DFT results

* tetragonal Mn2C (space group I4/mcm), on the lattice of Mn2B: DFT (PBEsol) computed E_g 0.00 eV
* rhombohedral CrRuIrGa (space group R3m), +2% uniaxial strain along [1-100]: r2SCAN meta-GGA mean transverse normal strain -0.487 %
* MgScAlTe4 (space group I-4), +0.5% uniaxial strain along [110]: DFT (PBEsol) volume 33.4 Å³/atom
* tetragonal MnPd9Au2 (space group P4/mmm): PBEsol+SOC magnetic moment 0.43 μB per atom
* monoclinic ordered Sn0.25Ge0.75O2 (space group C2/m): r2SCAN meta-GGA hole effective mass (harmonic mean over directions) 1.353 m0
* TiNbV2N4 (space group P4/mmm), +2% biaxial strain in the (110) plane: r2SCAN meta-GGA lattice strain Δd/d_0 of the (110) planes -0.995 %
* IrGe4 (space group P3121): rMS-RPBEl mean density of states in a window of roughly ±0.4 eV centred on E_F 0.229 states/eV per atom
* rhombohedral CdMg2S2Se (space group R3m): CAM-B3LYP computed E_g^dir 5.470 eV